Computed values

We ran revPBE on a freestanding sheet of GeSe8V3 (ε_biax = +4.8% in plane) and found that its vacuum work function is 5.45 eV.